Computed values

orthorhombic AlIn₂P₂Sb in Imm2, #44 by GW (G₀W₀@PBEsol) → calculated band gap 0.9 eV
monoclinic CoFe₃Ni₈ in P2/m, #10, +3% equibiaxial strain in (010), other strain components zero by DFT (r2SCAN) → density of states N(E) averaged over approximately E_F ± 0.4 eV 0.552 states/eV per atom, spin polarization around the Fermi energy -47.26 %, maximum local spin moment 3.164 μ_B
tetragonal AgInTi₂ in P4mm, #99, +2% axial strain in the [100] direction by PET-OMat-S (machine-learned potential) → E_strained − E_unstrained 0.286 meV atom⁻¹, σ (uniaxial, tension positive) 0.288 GPa
monoclinic Hf₂S₅SeTa in Cm, #8, +3% equibiaxial strain in (001), other strain components zero by PBE+D3(BJ) → mean nearest-neighbor separation 2.517 Å, shortest center-to-vertex distance in the Ta coordination polyhedron 2.465 Å, d_max from Ta to its first coordination shell 2.596 Å